[DFT (PBEsol)] Sn2Pb2Se2STe (space group Pmmm): volume = 27.9 Å³ per atom
[revTPSS] Al2CN2O2 (space group P63/mmc) (remark: doubtful: it includes the strain energy of another functional's geometry): formation energy = -1.57 eV per atom
[DFT (PBEsol)] BaGa2O4 (space group Fd-3m): static dielectric constant = 15.4
[DFT (PBEsol)] Zn3SeTeS (space group Cc): density = 5.248 g/cm³, mean distance to the nearest neighbour = 2.393 Å, lattice constant a = 6.952 Å, lattice constant b = 12.07 Å, lattice constant c = 6.948 Å, β of the conventional cell = 109.2 °
[DFT (PBEsol)] SrBiSbSnO6 (space group R3): formation energy = -1.70 eV per atom
[DFT-LDA] Sc3C (space group R-3m): density of states within about 0.2 eV of the Fermi level = 1.155 states/eV per atom, mean Fermi velocity = 1.545 10⁵ m/s
[SevenNet-0 (machine-learned potential)] V4WCr (space group P4/mmm): highest zone-centre vibration of the computed cell = 261.7 cm⁻¹
[DFT (PBEsol)] HgPd2Cu3 (space group P-3m1): volume = 13.7 Å³ per atom